Simulation summary

monoclinic Ge2AsS2 [C2/m] | DFT (r2SCAN) | volume per atom: 24.9 Å^3/atom
tetragonal Zn2AsI [I-42d] | hybrid DFT (HSE06) | volume per atom: 28.0 Å^3/atom